First-principles data

* Nb₂Si₂O₈(SO₄) (Cc): r2SCAN elastic constant (C46) -11.6 GPa
* CaBiTaO₆ (P3̄1c): r2SCAN elastic constant (C11) 220 GPa, elastic constant (C12) 119 GPa, elastic constant (C13) 55.1 GPa, elastic constant (C33) 97.6 GPa, elastic constant (C44) 41.5 GPa, elastic constant (C15) 9.8 GPa
* C₁₅H₁₉ClO₃ (P1̄): r2SCAN+rVV10 elastic constant (C11) 15.4 GPa, elastic constant (C12) 9.3 GPa, elastic constant (C13) 6.3 GPa, elastic constant (C22) 14.0 GPa, elastic constant (C23) 5.9 GPa, elastic constant (C33) 13.3 GPa
* Na₂SrVO(PO₄)₂ (Pnma): r2SCAN+U elastic constant (C44) 46.8 GPa, elastic constant (C55) 55.3 GPa, elastic constant (C66) 48.3 GPa